Simulation summary

formula  system  theory  remark  charge state with minimum formation energy at the GaAs VBM [e]  favored charge state under n-type-limit conditions, EF = EC of GaAs [e]
an As dangling bond (backed by two Ga) with O in place of the As near the interface of Al2O3 on As-terminated GaAs(001)  0.7 Å into the GaAs from interface 1, the upper As-terminated (001) face of GaAs against Al2O3  HISS  one site in one model; shallow levels aren't counted; the carrier is trapped on other atoms nearby  1  0.00
V_As defect in the vicinity of the interface between HfO2 and the Ga-terminated (001) surface of GaAs  1.8 Å deep in GaAs, measured from interface 1 (upper cation-terminated (001) face of GaAs against HfO2), 4 Ga neighbours  r2SCAN  one site in one model; shallow levels aren't counted; the defect moves or rebonds away from this site  1  -3